DFT results

amorphous InGaZnO4 with a surface OH concentration of 6.9 per nm², reaction O-H* + O-AlMe(OiPr)* → (O)2Al(OiPr)* + CH4 (later ligand exchange; following O-H* + AlMe2(OiPr) → O-AlMe(OiPr)* + CH4; the grafted Al is bonded to two O of the surface), 1.16 nm² supercell | HSE06-D3(BJ)//r2SCAN+rVV10 (remark: not checked against measurements; one patch of a glass that a learned potential made) | reaction energy (to the separated products): 0.90 eV | reaction energy (to the separated products, at the best site found): 0.57 eV | reaction energy (to the adsorbed products, before desorption): 0.68 eV | desorption energy of the gaseous product: 0.22 eV
the reaction Si(CH3)2(OC(CF3)(CHC(CF3)(O)))* → hfac* + Si(CH3)2* on Ru(0001), hfac: hexafluoroacetylacetonate | r2SCAN+rVV10//rev-vdW-DF2 (remark: not checked against measurements) | reaction energy (each species adsorbed separately): 0.03 eV
the reaction SiH3OH* → SiH2OH* + H* on Mo(111) | r2SCAN+rVV10//rev-vdW-DF2 (remark: not checked against measurements) | reaction energy (each species adsorbed separately): -1.77 eV
dissociation of adsorbed HCO into adsorbed CH and O on C-precovered Rh(111) (4.0 C atoms per nm²), supercell area of 1.01 nm² | rev-vdW-DF2 (remark: not checked against measurements) | reaction energy (each species adsorbed separately): 0.00 eV
W (110), bare, reaction Hacac → C5H7O2* + H* (by C-H scission; Hacac = acetylacetone (enol)), surface cell area 1.13 nm² | optB88-vdW//r2SCAN+rVV10 (remark: not checked against measurements) | reaction energy (from the separated reactants to the adsorbed products, with the surface annealed): -3.02 eV
methylated amorphous SiO2 (a model of SiOCH), with 2.8 Si-CH3 and 1.4 OH per nm², reaction O-H* + SiH2(NEt2)2 → O-SiH2(NEt2)* + HNEt2 (SiH2(NEt2)2 = bis(diethylamino)silane) at a full inhibitor layer of (dimethylamino)trimethylsilane (bound by SiMe3(NMe2) + H* → SiC3H9* + C2H7N; 0.7 per nm²), 1.45 nm² cell | HSE06-D3(BJ)//r2SCAN+rVV10 (remark: not checked against measurements; one patch of a glass that a learned potential made; the slab may have a lower form) | reaction energy (from the separated reactants to the separated products): -0.43 eV
reaction Rh(CH3C(O)CC(CH3)O)(acac)* → Rh(acac)* + CH3C(O)CC(CH3)O* on Al/Rh-terminated RhAl(110), acac: acetylacetonate | r2SCAN+rVV10//rev-vdW-DF2 (remark: this method puts whole depositions too far uphill) | reaction energy (each species adsorbed separately): -0.27 eV
reaction chain-C6* → 2 CCC* on Al/Co-terminated CoAl(110), chain-C6: a chain of bare carbon atoms | rev-vdW-DF2 (remark: not checked against measurements; the program warned about an electronic state) | reaction energy (each species adsorbed separately): 0.08 eV
Cu(111) with its terrace covered by 1.1 Cl per nm², etch step *CuCl + *Cl → CuCl2(g) (the Cu is an adatom, and takes Cl from the terrace), 0.88 nm² supercell | r2SCAN+rVV10 (remark: not checked against measurements; the open-shell product is less sure) | reaction energy (to the separated products): 3.28 eV | desorption energy of the gaseous product: 3.40 eV
(2×1)-reconstructed Si(100) carrying one F on every dimer atom, etch step (*Si)SiF3 + F2(g) → *SiF + SiF4(g) (F2 breaking the last Si-Si back bond; once the site has reacted with 2 F2), 1.18 nm² supercell | ωB97M-V//r2SCAN+rVV10 (remark: not checked against measurements) | reaction energy (from the separated reactants to the separated products): -7.82 eV
the reaction RuO(OH)* → RuO2* + H* on Al-terminated RuAl(100) | RPBE//rev-vdW-DF2 (remark: this method puts whole depositions too far uphill) | reaction energy (each species adsorbed separately): 0.03 eV
the reaction CH2CO* + O* → CHCO* + OH* on Ir(111) | r2SCAN+rVV10//rev-vdW-DF2 (remark: not checked against measurements) | reaction energy (each species adsorbed separately): 0.12 eV
amorphous HfO2 with 6.7 OH per nm², reaction O-H* + Hf(NMe2)4 → O-Hf(NMe2)3* + HNMe2 (Hf(NMe2)4 = tetrakis(dimethylamido)hafnium) at a full inhibitor layer of methoxytrimethylsilane (bound by SiMe3(OMe) + H* → SiC3H9* + CH4O; 2.5 per nm²), less one molecule per cell,, 1.19 nm² cell | rev-vdW-DF2//r2SCAN+rVV10 (remark: not checked against measurements; one patch of a glass that a learned potential made) | reaction energy (from the separated reactants to the adsorbed products): -1.15 eV | reaction energy (from the separated reactants to the separated products): -1.15 eV
otherwise H-covered Si(111), reaction Br* + H* → HBr(g) (recombinative desorption) at two neighbouring top atoms (Ge-Br and Ge-H), 1.15 nm² cell | HSE06-D3(BJ)//r2SCAN+rVV10 (remark: not checked against measurements) | reaction energy (to the separated products): 2.74 eV | reaction energy (to the adsorbed products, before desorption): 2.41 eV | desorption energy of the gaseous product: 0.33 eV
GaN(10-10), with one OH on each top Ga and one H on each top N, etch step *Ga + *OH + HCl(g) → *Ga-Cl + H2O(g) (HCl turning OH into H2O), 0.99 nm² cell | r2SCAN+rVV10 (remark: not checked against measurements) | reaction energy (from the separated reactants to the separated products): -0.58 eV | reaction energy (from the separated reactants to the adsorbed products, before desorption): -1.21 eV | desorption energy of the gaseous product: 0.63 eV
clean C54-TiSi2(001), reaction HfCl4 → HfCl3* + Cl* at a full inhibitor layer of aniline (bound by aniline → C6H6N* + H*; 4.5 per nm²), less one molecule per cell,, surface cell area 1.57 nm² | r2SCAN+rVV10 (remark: not checked against measurements; the inhibitors move aside, over an unknown barrier; the slab has a lower form) | reaction energy (from the separated reactants to the adsorbed products): -0.66 eV
OH-terminated amorphous Al2O3 (7.2 OH nm⁻²), reaction O-H* + MoCl5 → O-MoCl4* + HCl at a full inhibitor layer of hexanethiol (bound by HexSH + OH* → C6H13S* + H2O; 4.5 per nm²), surface cell area 1.11 nm² | optB88-vdW//r2SCAN+rVV10 (remark: not checked against measurements; one patch of a glass that a learned potential made; the slab has a lower form) | reaction energy (from the separated reactants to the separated products): 0.34 eV
reaction Ni(CH3N(CH3)CH2C(CH3)O)(dmap)* → Ni(dmap)* + CH3N(CH3)CH2C(CH3)O* on Si-terminated NiSi2(111), dmap: 1-dimethylamino-2-propoxide | optB88-vdW//rev-vdW-DF2 (remark: this method puts whole depositions too far uphill) | reaction energy (each species adsorbed separately): -1.23 eV
reaction HI* + O* → OH* + I* on Al-terminated θ-CuAl2(001) | r2SCAN+rVV10//rev-vdW-DF2 (remark: not checked against measurements) | reaction energy (each species adsorbed separately): -1.10 eV
the reaction Ti(CH3)(Cp)* → Ti(CH3)* + (Cp)* on Al-terminated Al3Ti(110) | optB88-vdW//rev-vdW-DF2 (remark: this method puts whole depositions too far uphill) | reaction energy (each species adsorbed separately): 1.25 eV
amorphous Si3N4 with 4.3×10¹⁴ cm⁻² NH2 and 4.3×10¹⁴ cm⁻² NH, reaction [C5H7O2]* + Ru(chd)(CO)3 → [C5H7O2]Ru(chd)(CO)2* + CO (Ru(chd)(CO)3 = tricarbonyl(1,3-cyclohexadiene)ruthenium) at a full inhibitor layer of acetylacetone (enol) (bound by Hacac + NH2* → C5H7O2* + NH3; 3.4 per nm²), less one molecule per cell,, surface cell area 1.16 nm² | HSE06-D3(BJ)//r2SCAN+rVV10 (remark: not checked against measurements; its edge-sharing tetrahedra may be unusually reactive; one patch of a glass that a learned potential made; the separated products may be too high; the slab has a lower form) | reaction energy (from the separated reactants to the separated products): 0.87 eV
amorphous hydrogenated silicon carbonitride (a-SiCN:H) containing 39 at.% hydrogen (Si36N22C28H54 model), reaction Si-C + H2S → Si-SH + H-C of one molecule with one Si-C bond, attack on Si bonded to 1 N and 3 C, cleaving one typical 1.9 Å bond to C that carries 1 H and 3 Si, at 104°, 110° and 121° to that bond | PBE0-D3(BJ) on r2SCAN+rVV10 geometries (remark: the same calculation in r2SCAN+rVV10 missed its lab check on reaction energies; the glass is a bond-switching model) | reaction energy (from the free gas and the empty glass, negative if favourable): 1.85 eV
the reaction Ru(Me-amd)* → Ru(CH3NC(CH3)NCH2)* + H* on Ru/Si-terminated CsCl-type RuSi(110), Me-amd: N,N'-dimethylacetamidinate | rev-vdW-DF2 (remark: this method puts whole depositions too far uphill) | reaction energy (each species adsorbed separately): 0.02 eV
reaction HCl* → Cl* + H* on Ni/Si-terminated NiSi(111) precovered with 3.5 Cl per nm², supercell area of 1.16 nm² | rev-vdW-DF2 (remark: not checked against measurements; the layer rearranges into a higher form than its reference, and a lower one may exist) | reaction energy (each species adsorbed separately): -0.86 eV